DFT results

## amorphous InGaZnO4, O atom (bonded to 4 In; 3.27 Å from the defect) at an O vacancy holding one H (charge +1; as H on metal; the missing O was bonded to 1 In, 1 Ga and 2 Zn; nearest metals Ga at 1.9 Å, In at 2.3 Å, Zn at 2.6 Å, Zn at 3.1 Å and In at 3.6 Å)
LAK on r²SCAN geometries results
remark: such values missed their lab check; a learned potential made the glass; includes a lasting rearrangement of the glass
¹⁷O NMR quadrupolar coupling parameter C_Q: -2.33 MHz